Calculated properties

Q: What does DFT (PBEsol) give for a (110)-oriented CsCl-type NpAs surface (12.1 Å thick film)?
A: The density of states within about 0.2 eV of the Fermi level is 2.606 states/eV per atom, the spin polarisation near the Fermi level is 90.62 % and the largest spin moment on one atom is 3.877 μB.

Q: What does DFT (PBEsol) give for Fe₅Sb₄ (space group I4/m, No. 87)?
A: The density of states within about 0.2 eV of the Fermi level is 0.847 states/eV per atom, the spin polarisation near the Fermi level is -44.47 %, the shear modulus (Hill average) is 35.52 GPa, the Young's modulus (Hill average) is 94.68 GPa, the elastic constant C11 is 134.5 GPa and the elastic constant C12 is 98.47 GPa.

Task: estimate the WC result for Ni₇GaP₂ (space group I4/mmm, No. 139).
Answer: density of states within about 0.2 eV of the Fermi level 0.531 states/eV per atom

Task: estimate the HSE12s+SOC result for a (110)-oriented Ca₂LaY surface (space group P4mm, No. 99) (10.5 Å thick film).
Answer: density of states within about 0.2 eV of the Fermi level 1.170 states/eV per atom

Task: estimate the MS1 result for the (111) surface of Ir3Rh (space group Pm-3m) (17.6 Å film) (remark: doubtful).
Answer: density of states within about 0.2 eV of the Fermi level 1.037 states/eV per atom

Task: estimate the hybrid DFT (HSE06) result for a (100)-oriented ordered W₀.₅Mo₀.₅C surface (space group Imm2, No. 44) (4.3 Å thick film).
Answer: density of states within about 0.2 eV of the Fermi level 0.496 states/eV per atom

Task: estimate the DFT-LDA result for a (101̄1)-oriented BaSi₂ surface (space group P6/mmm, No. 191) (17.3 Å thick film).
Answer: density of states within about 0.2 eV of the Fermi level 0.395 states/eV per atom

Task: estimate the DFT (PBEsol) result for a (001)-oriented TiTaSb surface (space group I4/mmm, No. 139) (14.3 Å thick film).
Answer: density of states within about 0.2 eV of the Fermi level 0.758 states/eV per atom